First-principles data

When (CH3)2NNH2* dissociation to CH3N(CH2)NH2* + H* on CH2CHCHCH2/Ru(0001) with 2.0 CH2CHCHCH2 species/nm² (1.02 nm² cell) is calculated with harmonic transition-state theory on rev-vdW-DF2 (remark: this method missed its lab check on clean surfaces' barriers; any barrier to entering the layer is left out; may be too fast, as any rise to the separated fragments isn't counted), the log10 of the reaction probability per collision from the gas (300 °C, if the layer doesn't block it) is -0.1.